Computed values

With r2SCAN+rVV10, we obtain for a surface Si atom (bonded to 3 Si, and to F of the adsorbate; 3.3 Å below the adsorbate-free surface's top heavy atom) beside reacted ClF3 (split into Cl (on Si) and 3 × F (on Si)) on Si(100)-(2×1):Cl with Cl–Si–Si–Cl dimers (surface coverage 0.85 nm⁻²) (remark: other products may be lower) a length of the shortest silicon–silicon bond of 2.32 Å, a maximum Si–Si bond length of 2.37 Å and a Si–F(ads) bond length of 1.63 Å.